Simulation summary

PBEsol predicts that Pb2SrBr5Cl in Cm, monoclinic has a computed smallest direct gap of 3.318 eV. PBEsol gives In4NAs2Bi in R3m, rhombohedral (in the In4NAs2Sb lattice) a lowest optical phonon at the zone centre (negative if imaginary) of 16.98 cm⁻¹. HSE06 gives AgPN2 in I-42d, tetragonal a computed band gap of 3.4 eV. PET-OMat-S (machine-learned potential) predicts that Y2CuIn in Fm-3m has a volume of 24 Å³ per atom. r²SCAN gives Ba2CdF6 (barium cadmium fluoride) in P-3m1, trigonal (in the Ba2MgF6 lattice) a static dielectric constant of 12. PBEsol predicts that Zn2Mg2SeTe3 in Cm, monoclinic has a volume of 29 Å³ per atom. r²SCAN+D3(BJ)-ATM predicts that BaY2O4 (barium yttrium oxide) in Fd-3m, cubic (remark: without LO-TO splitting) has a highest zone-center phonon of 569 cm⁻¹. LDA predicts that ordered ZnS0.6Te0.4 in C2, monoclinic (uniaxial ε_[010] = +3%, ε_⊥ = 0) has an energy relative to the unstrained cell of 5.865 meV/atom and a uniaxial stress, positive in tension of 2.836 GPa. r²SCAN predicts that Pt6Cd3Ag intermetallic in Pm, monoclinic has a volume of 16 Å³ per atom. SevenNet-l3i5 (machine-learned potential) predicts that SbPO4 in Cmcm, orthorhombic has a lowest optical phonon at the zone centre (negative if imaginary) of 24.59 cm⁻¹. r²SCAN+rVV10 gives Sn3Zr2S4Se6 in P3m1, trigonal a volume of 25 Å³ per atom. r²SCAN+D3(BJ) predicts that alpha-HgS has a lattice constant c of 9.556 Å, a density of 8.000 g/cm³, a mean distance to the nearest neighbour of 2.388 Å, a shortest distance from Hg to its first shell of neighbours of 2.388 Å and a longest distance from Hg to its first shell of neighbours of 2.388 Å. In experiments on it, a = 4.14, c = 9.49 Å (cinnabar) and the density is 8.1 g/cm³ (trigonal, red, 293 K). r²SCAN predicts that orthorhombic Cu2GeSe3 ((001) plane strained biaxially by +1%) has a lowest optical phonon at the zone centre (negative if imaginary) of 53.36 cm⁻¹. PBEsol predicts that MgAl2Se4 (magnesium aluminum selenide) in I-42m, tetragonal (remark: doubtful) has a hole mass (harmonic mean over directions) of 0.875 m_e. revTPSS gives BaSr2InO (barium strontium indium oxide) in P4/mmm, tetragonal a volume of 30 Å³ per atom. HSE06 predicts that BeHgZn2S4 in R3m has a computed smallest direct gap of 2.058 eV.